Calculated properties

free-standing (001) slab of polar orthorhombic (Pca21) HfO₂ with 6 cation layers, polar axis c, 1×2 cell, with 2 × (OH⁻ added on the positive face and H⁺ added on the negative face), doped with 1 Si for Hf per 52 Å² cell, dopants in the middle layers; r2SCAN on r2SCAN+rVV10 geometries (remark: not checked against measurements); Si incorporation energy with uptake of α-cristobalite SiO2 and release of monoclinic HfO₂: 1.466 eV per Si
alpha-aluminum oxide, Y_{Al} center, charge +1, spin 1/2, about C1 symmetry, nucleus: Al with 6 O at 1.84 to 1.98 Å, 1.88 Å from the atom with the most spin; r2SCAN on HSE06 geometries; aluminum-27 nuclear quadrupole coupling eQV_zz/h: -1.80 MHz; spin-up minus spin-down electron count in the atom's Voronoi cell: -0.006 electrons
interstitial H at the coincidence interface of tetragonal MoSi2(110) with Ti(0001), one solute atom per 0.71 nm², matched at 4:9 surface cells, rotated by 0.1°, Ti strained by 2.8% and 2.5%; RPBE (remark: the same calculation in r2SCAN missed its lab check; an idealized interface, with no sites tried inside the Ti; the conductor would break within itself first); free-surface minus interface segregation energy per solute atom (Rice-Wang, negative = embrittling), with the solute on the MoSi₂ fracture surface: 0.31 eV
wurtzite aluminum nitride, Oᵢ center, charge +1, 1 unpaired electron; HSE06 hybrid DFT; nearest-neighbor O–N distance: 1.36 Å; O–N stretching force constant for the nearest N atom: 36.3 eV/Å²; nearest-neighbor O–Al distance: 1.83 Å; O–Al stretching force constant for the nearest Al atom: 8.8 eV/Å²; O–Al distance to the 2nd nearest Al atom: 1.83 Å; radial O–Al force constant k_r (2nd closest neighbouring Al atom): 8.2 eV/Å²
the reaction AlCpI2* → AlCpI* + I* on Al-terminated Al3Ta(110); optB88-vdW//rev-vdW-DF2 (remark: the same calculation in rev-vdW-DF2 missed its lab check; the top lies below the separated reactants or products); forward activation barrier from the adsorbed reactant: 0.22 eV; transition-state energy relative to the gas-phase reactant: -2.36 eV
β-Si3N4(0001) with 6.0 NH2 and 6.0 NH per nm², N atom (in C7H14HfN3; bonded to 2 C and Hf; accepting an H bond from N) of the adsorbed product of the step N-Hf(C5H5)(NMe2)2* + N2H4 → N-Hf(C5H5)(NMe2)(NHNH2)* + HNMe2 (earlier: HfCp(NMe2)3 binds at N-H and loses NMe2 as HNMe2), coverage 0.67 per nm²; HSE06 ΔSCF on r2SCAN+rVV10 geometries (remark: its lab check passed, but had no case like this; the product may have lower forms); N 1s BE (vs. E_vac of the adsorbate-free surface, one-point calibration to experiment): 401.66 eV; XPS chemical shift of N 1s from the substrate component: 1.22 eV
substitutional nitrogen impurity (N_O) in amorphous InGaZnO₄, at an O site originally bonded to Ga at 1.88 Å, Ga at 1.96 Å, Zn at 2.08 Å, In at 2.28 Å, Fermi level at the conduction band minimum, against ½N2 and ½O2; HSE06 (relaxed in HSE06) (remark: a learned potential made the glass; not checked against measurements, and a related check on crystals missed; one site in one model); charged-state formation energy (q = +1): 5.25 eV; charged-state formation energy (q = 0): 4.86 eV; charged-state formation energy (q = -1): 3.72 eV
pristine tantalum (110) substrate, reacted acetic acid (split into C2H3O (on Ta) and OH (on Ta)), coverage 0.81 per nm²; r2SCAN on r2SCAN+rVV10 geometries (remark: other products may be lower); post-adsorption work function φ: 4.16 eV